DFT results

(210)-oriented YPtCu surface in Pnma, no. 62 / DFT (r2SCAN) / vacuum work function: 3.53 eV
Y2OSe2 in C2/m, no. 12 / DFT (r2SCAN) / shear modulus G: 28 GPa / E: 71 GPa
BaCd2Cl6 in P-31m, no. 162 / r2SCAN+rVV10 / E_f: -1.92 eV/atom
Li4Pt3Si in R32 / DFT (r2SCAN) / shear modulus G: 39.3 GPa / E: 104 GPa